DFT results

## amorphous InGaZnO4 with a low mass density of 5.53 g cm⁻³, In atom (bonded to 4 O; to 5 O without the defect; 3.31 Å from the defect) at an O vacancy holding one H (charge -1; as H on metal; the missing O was bonded to 2 In and 1 Zn; nearest metals Zn at 1.7 Å, In at 1.7 Å, In at 2.3 Å, Zn at 3.2 Å and In at 3.3 Å)
r2SCAN results
remark: not checked against measurements; a learned potential made the glass; metals trap two of the electrons, and in HSE06 such forms are almost never as stable as charge +1; without the cell's charged background, about 0.2 eV higher per unit of positive charge; with the core hole its sign may differ
initial-state In 1s binding energy relative to the average for indium in the defect-free film: 0.48 eV
initial-state contribution to the In 1s binding energy shift, referenced to the same atom with no defect present: -0.01 eV